| compound | case | functional | remark | result |
|---|---|---|---|---|
| yttrium substituted on the hafnium site at the 180° domain wall on (010) in ferroelectric Pca2_1 HfO2 | tetragonal pattern maintained, polar layers aligned, +1% biaxial strain orthogonal to the polar axis, defect charge q = -1, located at (0, 0, 0) of the non-polar parent cell, one defect per 53 Å² of wall | HSE06 on r2SCAN+rVV10 geometries | not checked against measurements; uncorrected for its images' field, which can attract the wall | binding energy to the wall (positive if they attract) 0.028 eV; size of its energy difference between the two domains 0.000 eV |
| Sc dopant on the Ga sublattice at the (11-20)-plane 180° domain wall in wurtzite GaN | one defect of charge 0 per 114 Å² of armchair inversion boundary | HSE06 on r2SCAN+rVV10 geometries | not checked against measurements | binding energy to the wall (positive if they attract) 0.107 eV; size of its energy difference between the two domains 0.000 eV |
| Sr in place of Hf paired with a vacancy of O at the 180° domain wall on (100) in polar orthorhombic (Pca21) Hf0.5Zr0.5O2 | with the tetragonal pattern reversed and the polar layers in register, cations ordered in planes that alternate along c, charge 0, defect at (0, 0, 0) and (0.25, -0.25, 0.25) of the non-polar parent's cell, 3-fold O site, one defect per 51 Å² of wall | LDA on r2SCAN+rVV10 geometries | not checked against measurements; the wall slides freely from some places | binding energy to the wall (positive if they attract) 1.128 eV |
| Al in place of Hf at the 180° domain wall on (010) in polar orthorhombic (Pca21) Hf0.5Zr0.5O2 | with the tetragonal pattern kept and the polar layers in register, cations ordered in planes that alternate along c, at -1% biaxial strain across the polar axis, charge -1, defect at (0, 0, 0) of the non-polar parent's cell, one defect per 53 Å² of wall | LDA on r2SCAN+rVV10 geometries | not checked against measurements; the wall slides freely from some places; the wall is held partway through a step, so it depends on the defects' spacing; uncorrected for its images' field, which can attract the wall | binding energy to the wall (positive if they attract) 0.447 eV |
| iron substituted on the hafnium site at the 180° domain wall on (010) in ferroelectric Pca2_1 Hf0.5Zr0.5O2 | tetragonal mode flipped at the wall with zero polar-layer shift (local Pbca stacking), (001)-layered cations, defect charge -1, located at (0, 0, 0) of the nonpolar prototype cell, areal defect density 1/(53 Å²) | LDA on r2SCAN+rVV10 geometries | not checked against measurements; uncorrected for its images' field, which can attract the wall | binding energy to the wall (positive if they attract) 0.002 eV; size of its energy difference between the two domains 0.001 eV |
| substitutional Pb on the Ba site at the 180° domain wall lying in the (100) plane of tetragonal BaTiO3 | a, b lattice-matched to SrTiO3, defect charge 0 e, position (0, 0, 0) in fractions of the non-polar parent unit cell, 1 defect/65 Å² of domain wall | HSE06 on r2SCAN+rVV10 geometries | not checked against measurements; the defect partly reverses its neighbours | binding energy to the wall (positive if they attract) 0.001 eV; size of its energy difference between the two domains 0.000 eV |
| Gd dopant on the Ga sublattice at the (21-30)-plane 180° domain wall in wurtzite GaN | array of kinks spaced 2.5 cells apart on an IDB*, wall moves as the kinks move, defect of charge 0, wall area 87 Å²/defect | HSE06 on r2SCAN+rVV10 geometries | not checked against measurements | binding energy to the wall (positive if they attract) 0.128 eV; size of its energy difference between the two domains 0.000 eV |
| lanthanum replacing hafnium paired with a vacancy of oxygen at the 180-degree domain wall on (100) in polar orthorhombic (Pca21) HfO2 | tetragonal sense reversed at the wall, polar layers in step, q = +1, defect at (0, 0, 0) and (-0.25, -0.25, 0.25) of the non-polar parent cell, 3-fold O, 51 Å²/defect of wall | r2SCAN+rVV10 | not checked against measurements; the wall slides freely from some places; the wall is held partway through a step, so it depends on the defects' spacing; uncorrected for its images' field, which can attract the wall | binding energy to the wall (positive if they attract) 1.074 eV |